First-principles data

transition-state theory on optB88-vdW//r2SCAN+rVV10 (no better than guessing on published processes) gives the initial uptake of tricarbonyl(2,3-dimethylbutadiene)ruthenium with no inhibitor on clean Pt(111) vs. SiOCH modelled as methylated a-SiO2 with 2.8 Si-CH3/nm² and 1.4 OH/nm² (gas-phase precursor at a pressure of 10 Pa) (remark: r2SCAN+rVV10 missed its lab check on sticking probabilities; first steps on ideal surfaces, not a film's selectivity; one patch of a glass that a learned potential made; the limits are for a further step that takes 1 s or no time; the slab may have a lower form; this approach missed its lab check on selectivity; uptake on Pt(111) may be too high; uptake on SiOCH may be too low) a lower bound on log10 of the ratio of uptake rates, Pt(111) to SiOCH, at 250 °C of 9.7, a lower bound on log10 of the ratio of uptake rates, Pt(111) to SiOCH, at 350 °C of 9.2, an upper limit of log10(R_Pt(111)/R_SiOCH) for uptake at 250 °C of 11.5 and an upper limit of log10(R_Pt(111)/R_SiOCH) for uptake at 350 °C of 11.7.